Computed values

Calculations on the reaction F(g) → F(surface) on initially clean Al(111) after adsorption of 1.2 F atoms per nm² (lateral cell area of 0.83 nm²) with rev-vdW-DF2//r2SCAN+rVV10 (remark: r2SCAN+rVV10 missed its lab check) yield a mean differential reaction energy over the range from zero to this coverage of -5.26 eV.
Calculations on the reaction Ti(N(CH3)2)2Cl2* → Ti(N(CH3)2)Cl2* + N(CH3)2* on Al-terminated γ-TiAl(110) with optB88-vdW//rev-vdW-DF2 (remark: the same calculation in rev-vdW-DF2 missed its lab check) yield an activation barrier relative to the adsorbed reactant of 0.68 eV and a saddle-point energy with respect to the gaseous reactant of -1.73 eV.